gaseous SeCl(SMe) by PBE0-D3(BJ) -> magnitude of the dipole moment 2.53 D, HOMO level -6.91 eV, calculated E_gap (HOMO-LUMO) 4.66 eV, zero-point vibrational energy 106.0 kJ/mol, molar entropy under standard conditions of pressure, 298 K 348 J/(mol K), harmonic ν̃ of the most intense IR band 375 1/cm